At the vdW-DF3-opt2 level, Ag₂CuPS₄ [Aem2, orthorhombic] (remark: doubtful: it includes the strain energy of another functional's geometry) shows a configurational energy (I4̄ ordering taken as zero) of 1.833 meV per atom.

At the LDA level, MgCdGe₂As₄ [C2, monoclinic] (C2 ordered phase) (remark: doubtful: it includes the strain energy of another functional's geometry) shows a configurational energy (I4̄ ordering taken as zero) of 1.027 meV per atom.

At the HSE06 level, AgZnCdTlS4 [Aem2] shows a configurational energy (I4̄ ordering taken as zero) of 3.866 meV per atom.

At the N12 level, Ag₂CuInS₄ [Ama2, orthorhombic] (remark: doubtful: it includes the strain energy of another functional's geometry) shows a configurational energy (I4̄ ordering taken as zero) of 13.02 meV per atom.

At the HSE06 level, Li₂InBS₄ [Fmm2, orthorhombic] (remark: doubtful: it includes the strain energy of another functional's geometry) shows a configurational energy (I4̄ ordering taken as zero) of 29.46 meV per atom.

At the B3PW91 level, BeCu₂GeS₄ [Ama2, orthorhombic] (remark: doubtful: it includes the strain energy of another functional's geometry) shows a configurational energy (I4̄ ordering taken as zero) of 37.13 meV per atom.

At the PBEsol level, ZnGa₂Po₄ [Ama2, orthorhombic] shows a configurational energy (I4̄ ordering taken as zero) of 11.88 meV per atom.

At the HSE06 level, BiGa₂AlN₄ [Aem2, orthorhombic] shows a configurational energy (I4̄ ordering taken as zero) of 2.118 meV per atom.

According to Stillinger-Weber (force field), CdHgZn₂S₄ [Fmm2, orthorhombic] has a configurational energy (I4̄ ordering taken as zero) of 5.798 meV per atom.

At the r2SCAN level, MgBeSnPbAs₄ [C2, monoclinic] (C2 ordered phase) (remark: doubtful: it includes the strain energy of another functional's geometry) shows a configurational energy (I4̄ ordering taken as zero) of -5.783 meV per atom.

According to LDA, AgLiIn₂Te₄ [P1, triclinic] (remark: doubtful: it includes the strain energy of another functional's geometry) has a configurational energy (I4̄ ordering taken as zero) of 34.13 meV per atom.

According to PBEsol, CsRb₂ReO₄ [P4̄2c, tetragonal] has a configurational energy (I4̄ ordering taken as zero) of 2.837 meV per atom.

At the LDA level, Hg₂MgZnSe₄ [Fmm2, orthorhombic] (remark: doubtful: it includes the strain energy of another functional's geometry) shows a configurational energy (I4̄ ordering taken as zero) of 2.514 meV per atom.

At the PBEsol level, Al₄Si₂SeS [P1, triclinic] shows a configurational energy (I4̄ ordering taken as zero) of 40.30 meV per atom.

According to PBEsol, CuAgGa₂Se₄ [P1, triclinic] has a configurational energy (I4̄ ordering taken as zero) of 49.67 meV per atom.

According to PBEsol+D3, Zn₄SeSTe₂ [Aem2, orthorhombic] (remark: doubtful: it includes the strain energy of another functional's geometry) has a configurational energy (I4̄ ordering taken as zero) of 1.253 meV per atom.

At the PET-OMAD-S (machine-learned potential) level, copper cadmium tin selenide [Fmm2, orthorhombic] shows a configurational energy (I4̄ ordering taken as zero) of -3.628 meV per atom.

At the r2SCAN+D4 level, MgCdSi₂As₄ [Aem2, orthorhombic] (remark: doubtful: it includes the strain energy of another functional's geometry) shows a configurational energy (I4̄ ordering taken as zero) of 51.69 meV per atom.

At the LDA level, CuHg2GaSe4 [Fmm2] (remark: doubtful: it includes the strain energy of another functional's geometry) shows a configurational energy (I4̄ ordering taken as zero) of 14.23 meV per atom.

According to HSEsol, BeZnSnGeP4 [Aem2] (remark: doubtful: it includes the strain energy of another functional's geometry) has a configurational energy (I4̄ ordering taken as zero) of 33.66 meV per atom.

According to PBEsol+D3, Hg₂GeSiAs₄ [P1, triclinic] (remark: doubtful: it includes the strain energy of another functional's geometry) has a configurational energy (I4̄ ordering taken as zero) of 75.44 meV per atom.